| crystal | space group | case | functional | result |
|---|---|---|---|---|
| delafossite copper indium oxide | R3̄m | (011̄2) slab | r2SCAN+rVV10 | specific surface energy 0.97 J m⁻² |
| trigonal WMo₂Fe₃Ge₃ | P3m1 | - | r2SCAN meta-GGA | shear modulus μ 110 GPa; tensile modulus 284 GPa |